Compound	Space group	Method	Result	experimental value
NbMnNiPt	Pmmm	r2SCAN meta-GGA	formation energy -0.41 eV atom⁻¹	-
Sr2YCu2GaO7	Ima2	r2SCAN meta-GGA	Néel temperature TN 236 K; mean-field ordering temperature 399 K; paramagnetic Curie temperature θp -328 K; magnon band width 468 meV; spin-wave velocity vsw (maximum) 150 km s⁻¹	-
trigonal intermetallic Sc3Au2Zn	P-3m1	r2SCAN meta-GGA	shear elastic modulus 41.6 GPa; Young's modulus (Y) 110 GPa; Poisson's ratio (μ) 0.32; ρ 8.60 g/cc; bulk modulus −V(∂P/∂V) 103 GPa; universal anisotropy factor AU 0.69	-
monoclinic copper vanadium telluride Cu2VTe3	P21/m	r²SCAN+rVV10	net magnetization 0.00 Bohr magnetons per atom	-
triclinic Ce3(BO3)S3	P-1	r2SCAN meta-GGA	average Bader charge of Ce 2.01 e; average Bader charge of B 2.40 e; average Bader charge of O -1.54 e; average Bader charge of S -1.27 e	-
Mg2CrPd9	P4/mmm	r2SCAN meta-GGA	largest on-site spin moment (sphere-integrated) 3.40 Bohr magnetons	-
orthorhombic intermetallic Sr4Pd3Sn	Pmm2	r2SCAN meta-GGA	cell volume per atom 29.7 Å3/atom	-
C5H7N3O2S	P21/c	r²SCAN+rVV10 shifted to the HSE06 gap	static refractive index n(0) 1.74; optical dielectric constant 3.04; n at 589 nm 1.78; Δn (long-wavelength limit) 0.058; Δn at 589 nm 0.054; constringence 29	-
monoclinic lanthanum zirconium tantalum nitride LaZrTaN3	P21/m	r2SCAN meta-GGA	unscreened Drude plasma energy 2.84 eV; lowest principal unscreened plasma frequency 2.25 eV; lowest plasmon energy 13.87 eV; fraction of incident sunlight absorbed by an opaque specimen 58 %; visible light transmittance of a 10 nm film 44 %; hyperbolic spectral bandwidth Δ(ħω) 0.00 eV	-
tetragonal intermetallic Ba2Pt3CuSn4	P-4m2	r2SCAN meta-GGA	Sn 5s PDOS per atom integrated over occupied states 1.6; EF-referenced center of mass of the occupied Sn 5s partial DOS -7.48 eV; Sn 5p PDOS per atom integrated over occupied states 3.0; EF-referenced center of mass of the occupied Sn 5p partial DOS -2.92 eV	-
rhombohedral (S8)3(AsI3)	R3m	r²SCAN+rVV10 shifted to the HSE06 gap	static refractive index n(0) 2.31; optical dielectric constant 5.35; n at 589 nm 2.45; Δn (long-wavelength limit) 0.453; Δn at 589 nm 0.543; constringence 12	refractive index 1.8636 (at 589 nm, along c)
monoclinic Cs2KRh(CN)6	P21/c	r2SCAN meta-GGA	Pugh's ratio B/G 3.06; vl 2.96 km s⁻¹; vt 1.41 km s⁻¹; average elastic wave velocity vm 1.59 km s⁻¹; T_Debye 168 K; theoretical minimum κL 0.41 W m⁻¹ K⁻¹	-
tetragonal yttrium nickel silicide YNiSi	I41md	r2SCAN meta-GGA	Vzz(Si) 2.37 ×10²¹ V/m²; EFG asymmetry parameter η at the Si site 0.46	-
monoclinic cerium actinium uranium nitride CeAc2UN4	P2/m	r2SCAN meta-GGA	minimum uranium–nitrogen bond distance d_min 2.27 Å; minimum cerium–nitrogen bond distance d_min 2.52 Å; minimum actinium–nitrogen bond distance d_min 2.72 Å	-
BaAg4F12	Im-3m	r2SCAN meta-GGA	real part ε1 of the complex permittivity for 633 nm light -4.8; imaginary relative permittivity (2nk) at 633 nm 1.4	-
La10Sn3Ge3	P-62m	r2SCAN meta-GGA	shortest La–La distance 3.09 Å; minimum lanthanum–germanium bond distance d_min 3.14 Å; minimum lanthanum–tin bond distance d_min 3.20 Å	-